{"compound": "Zr₃Ti₄N₇", "space_group": "Immm", "system": "(100) plane strained biaxially by -1%", "method": "GGA-PBE", "longest distance from Ti to its first shell of neighbours [Å]": 2.212, "strain normal to the (100) plane [%]": 0.633}
{"compound": "Hf2ZrTiO8", "space_group": "Cm", "system": "-1% biaxial strain in the (010) plane", "method": "r²SCAN", "longest distance from Ti to its first shell of neighbours [Å]": 2.026, "strain normal to the (010) plane [%]": 0.729}
{"compound": "TiW2NbO8", "space_group": "P2/m", "system": "+2% biaxial strain in the (010) plane", "method": "GGA-PBEsol", "longest distance from Ti to its first shell of neighbours [Å]": 2.050, "strain normal to the (010) plane [%]": -1.575}
{"compound": "ZrGa2-type TiAl₂", "system": "uniaxial [010] strain of +1%", "method": "GGA-PBE", "longest distance from Ti to its first shell of neighbours [Å]": 3.034, "mean transverse strain [%]": -0.221}
{"compound": "TiIr3O8", "space_group": "P2/m", "system": "+2% uniaxial strain along [001]", "method": "LDA", "longest distance from Ti to its first shell of neighbours [Å]": 1.971, "mean transverse strain [%]": -0.893}
{"compound": "TiTaMo₄", "space_group": "P2/m", "system": "(001) plane strained biaxially by +0.75%", "method": "r²SCAN", "longest distance from Ti to its first shell of neighbours [Å]": 3.162, "strain normal to the (001) plane [%]": -0.740}
{"compound": "TiNbO₄", "space_group": "Cmmm", "system": "(100) plane strained biaxially by -3%", "method": "GGA-PBEsol", "longest distance from Ti to its first shell of neighbours [Å]": 1.962, "strain normal to the (100) plane [%]": 1.115}
{"compound": "TiTaW₂Co₁₂", "space_group": "Amm2", "system": "(001) plane strained biaxially by +1.5%", "method": "GGA-PBEsol", "longest distance from Ti to its first shell of neighbours [Å]": 2.551, "strain normal to the (001) plane [%]": -0.864}
{"compound": "titanium(IV) oxide-B", "system": "uniaxial [001] strain of +3.6%", "method": "GGA-PBE", "longest distance from Ti to its first shell of neighbours [Å]": 2.232, "mean transverse strain [%]": -1.042}
{"compound": "ordered TiGe₀.₅Si₁.₅", "space_group": "C2", "system": "(001) plane strained biaxially by -1.5%", "method": "GGA-PBEsol", "longest distance from Ti to its first shell of neighbours [Å]": 2.760, "strain normal to the (001) plane [%]": 0.459}
{"compound": "TiW₂", "space_group": "Cmmm", "system": "(001) plane strained biaxially by -1.5%", "method": "GGA-PBE", "longest distance from Ti to its first shell of neighbours [Å]": 3.212, "strain normal to the (001) plane [%]": 1.674}
{"compound": "TiSi (titanium monosilicide)", "space_group": "Cmmm", "method": "GGA-PBEsol", "longest distance from Ti to its first shell of neighbours [Å]": 2.792}
{"compound": "TiNb", "space_group": "Cmmm", "method": "GGA-PBE", "longest distance from Ti to its first shell of neighbours [Å]": 2.837}
{"compound": "orthorhombic TiNiSi", "space_group": "Pnma", "system": "P = 9 GPa", "method": "GGA-PBE", "longest distance from Ti to its first shell of neighbours [Å]": 2.853, "change in volume [%]": -4.573}
{"compound": "TiTa", "space_group": "Cmmm", "system": "uniaxial [100] strain of -2.4%", "method": "GGA-PBEsol", "longest distance from Ti to its first shell of neighbours [Å]": 2.805, "mean transverse strain [%]": 1.032}
{"compound": "Ba₂TiSnO₆", "space_group": "Pmm2", "system": "(001) plane strained biaxially by -0.75%", "method": "GGA-PBE", "longest distance from Ti to its first shell of neighbours [Å]": 2.042, "strain normal to the (001) plane [%]": 0.686}